SCAN+rVV10 gives AlLu in Pm3̄m, no. 221 (+1.6% axial strain along [001] at fixed cross-section) a density of states within about 0.2 eV of the Fermi level of 0.371 states/eV per atom, a mean Fermi velocity of 6.766 10⁵ m/s, an energy relative to the unstrained cell of 2.050 meV/atom and a uniaxial stress, positive in tension of 2.237 GPa.
LDA predicts that TiCo4Al3 in I4/mmm has a net moment of 0.00 μB per atom.
HSE gives F₃KLi₂ in I4/mmm, no. 139 (remark: doubtful: the cell is unstable against strain in DFT) an elastic constant C11 of 58.71 GPa, an elastic constant C12 of 94.35 GPa, an elastic constant C13 of 15.33 GPa, an elastic constant C33 of 89.01 GPa and an elastic constant C44 of 18.75 GPa.
r²SCAN gives AlB2-type ScZn₂ a bulk modulus of 86 GPa.
HSE gives ZrTiZn4 in F-43m a lowest optical phonon at the zone centre (negative if imaginary) of 106.7 cm⁻¹.
r²SCAN predicts that CsCl-type potassium hydride in Pm3̄m, no. 221 ((001) in-plane biaxial strain of +1.2%) (remark: without LO-TO splitting) has a top optical phonon of 410 cm⁻¹.
GGA-PBEsol predicts that Al2SnTe in I-42d (remark: doubtful) has a mean electronic relative permittivity of 13.67 and a long-wavelength refractive index (mean over directions) of 3.697.
HSE predicts that AgCu₃Ir in Cm, no. 8 ((001) in-plane biaxial strain of +1.2%) has a calculated band gap of 0.00 eV.
mBEEF predicts that ordered In₀.₃₇₅Ga₀.₆₂₅P₀.₂₅As₀.₇₅ in R3m, no. 160 (remark: doubtful: the gap is so narrow that the bands may be inverted) has a mean electron mass of 0.03 electron masses.
WC gives InSb in P4/nmm a density of states within about 0.4 eV of the Fermi level of 0.362 states/eV per atom.
PET-MAD-S 1.6 (machine-learned potential) predicts that NbPt₂ in Immm, no. 71 ((001) in-plane biaxial strain of +0.8%) has an energy relative to the unstrained cell of 2.337 meV/atom and a mean in-plane stress, positive in tension of 2.872 GPa.
r²SCAN gives stannite-type copper zinc germanium selenide (uniaxial strain ∥ [100]: -1.2%) (remark: without LO-TO splitting) a top optical phonon of 266 cm⁻¹.
GGA-PBEsol predicts that La2CoSi in R3m has a density of states within about 0.2 eV of the Fermi level of 1.044 states/eV per atom, a mean Fermi velocity of 2.211 10⁵ m/s, an elastic constant C11 of 42.95 GPa, an elastic constant C12 of 51.16 GPa, an elastic constant C13 of 11.19 GPa and an elastic constant C33 of 40.98 GPa.
PET-MAD-S 1.6 (machine-learned potential) gives Al₂As₂Ga₂SeSn in C2, no. 5 an energy of formation of -0.37 eV per atom.
SevenNet-0 (machine-learned potential) predicts that ordered Ba₀.₂₅Sr₀.₇₅O in Pm3̄m, no. 221 ((001) in-plane biaxial strain of +1%) has a lowest optical phonon at the zone centre (negative if imaginary) of 73.86 cm⁻¹.
HSE predicts that ordered Ba₀.₅Sr₀.₅TaO₃ in P4/mmm, no. 123 has a density of states within about 0.2 eV of the Fermi level of 0.210 states/eV per atom.